strontium-doped Hf$_{0.75}$Zr$_{0.25}$O$_{2}$, monoclinic P21/c polymorph, 3.12% cation-site substitution, 1.56% of O sites vacant as compensation, relaxed lattice parameters and positions (zero stress), one Hf$_{23}$Zr$_{8}$SrO$_{63}$ SQS, no configurational averaging by PBEsol (remark: not checked against measurements) → mean optical permittivity 4.98
tetragonal (P42/nmc) Hf0.5Zr0.5O2 with Ce on 6.25% of the cation sites, clamped to the polar phase's (111) plane at 0% biaxial strain, in its own lowest orientation, one quasi-random Hf15Zr15Ce2O64 cell by PBEsol (remark: not checked against measurements) → mean optical permittivity 5.55
P42/nmc tetragonal ZrO$_{2}$ containing 12.5% aluminum and 6.25% tungsten on the metal sites, relaxed lattice parameters and positions (zero stress), one Zr$_{26}$Al$_{4}$W$_{2}$O$_{64}$ SQS, no configurational averaging by LDA (remark: not checked against measurements; the tetragonal cell is distorted, and is tetragonal only on average) → mean optical permittivity 5.39
monoclinic (P21/c) ZrO2 with Al on 6.25% of the cation sites, Ga on 6.25% of the cation sites and compensating vacancies on 3.12% of the O sites, stress-free, one quasi-random Zr28Al2Ga2O62 cell by PBEsol (remark: not checked against measurements) → mean optical permittivity 5.09
tetragonal (P42/nmc) HfO2 with La on 6.25% of the cation sites, Ce on 3.12% of the cation sites and compensating vacancies on 1.56% of the O sites, stress-free, one quasi-random Hf29La2CeO63 cell by LDA (remark: not checked against measurements; the tetragonal cell is distorted, and is tetragonal only on average) → mean optical permittivity 5.28
vacancy-compensated Sc-doped Pca2₁ Hf$_{0.5}$Zr$_{0.5}$O$_{2}$, Sc on 6.25% of cation sites and vacancies on 1.56% of O sites, relaxed lattice parameters and positions (zero stress), one Hf$_{15}$Zr$_{15}$Sc$_{2}$O$_{63}$ SQS, no configurational averaging by HSE06 (remark: not checked against measurements) → mean optical permittivity 4.50
vacancy-compensated P42/nmc HfO$_{2}$ with 6.25 cation% Y and 1.56% of the O sites empty (dopants filling adjacent cation layers in sequence, layer normal along c of the polar phase), fully relaxed Hf$_{30}$Y$_{2}$O$_{63}$ supercell by r2SCAN+rVV10 (remark: not checked against measurements; the cell is held, and may deform if free) → mean optical permittivity 4.70
tungsten-doped tetragonal Hf$_{0.5}$Zr$_{0.5}$O$_{2}$ (P42/nmc), 6.25% of cation sites occupied by W, with compensating vacancies on 3.12% of cation sites, relaxed lattice parameters and positions (zero stress), one Zr$_{15}$Hf$_{14}$W$_{2}$O$_{64}$ SQS, no configurational averaging by r2SCAN+rVV10 (remark: not checked against measurements; the tetragonal cell is distorted, and is tetragonal only on average) → mean optical permittivity 4.93
Sr-doped m-ZrO$_{2}$ (P21/c, 6.25% cation substitution, charge-compensating vacancies at 3.12% of O sites, dopants sequentially filling neighboring cation planes normal to the polar-phase b axis), fully relaxed Zr$_{30}$Sr$_{2}$O$_{62}$ supercell by r2SCAN (remark: not checked against measurements) → mean optical permittivity 4.74
P42/nmc tetragonal HfO$_{2}$ containing 6.25% lanthanum and 6.25% niobium on the metal sites, relaxed lattice parameters and positions (zero stress), one Hf$_{28}$La$_{2}$Nb$_{2}$O$_{64}$ SQS, no configurational averaging by PBEsol (remark: not checked against measurements; the tetragonal cell is distorted, and is tetragonal only on average) → mean optical permittivity 5.24
tetragonal Hf$_{0.5}$Zr$_{0.5}$O$_{2}$ (P42/nmc) whose cation sites are 6.25% Gd and 6.25% Sc and whose O sites are 3.12% vacant for charge compensation, relaxed lattice parameters and positions (zero stress), one Hf$_{14}$Zr$_{14}$Gd$_{2}$Sc$_{2}$O$_{62}$ SQS, no configurational averaging by r2SCAN (remark: not checked against measurements; the tetragonal cell is distorted, and is tetragonal only on average) → mean optical permittivity 4.81
Hf$_{0.5}$Zr$_{0.5}$O$_{2}$ in the tetragonal P42/nmc structure with Gd replacing 6.25% of the cations, charge-balanced by vacancies on 1.56% of the O sites, in-plane lattice fixed to the polar phase's (001) plane at -1% biaxial strain, most stable orientation of this phase, one Hf$_{15}$Zr$_{15}$Gd$_{2}$O$_{63}$ special quasirandom structure by r2SCAN (remark: not checked against measurements; the tetragonal cell is distorted, and is tetragonal only on average) → mean optical permittivity 4.80